First-principles data

Calculations on Rh3Sn (space group #194) (fixed Ni3Sn cell) with GGA-PBEsol yield a computed band gap of 0.0 eV.
With r²SCAN-L, we obtain for BePbSb2 (space group #122) ((100) plane strained biaxially by +1%) a computed band gap of 0.0 eV.
With r²SCAN, we obtain for GeTe3 (space group #123) a computed band gap of 0.0 eV.
Calculations on Rh2CuGa (space group #225) (fixed Rh2CuSn cell) with rev-vdW-DF2 yield a density of states within about 0.2 eV of the Fermi level of 1.227 states/eV per atom and a mean Fermi velocity of 2.951 10⁵ m/s.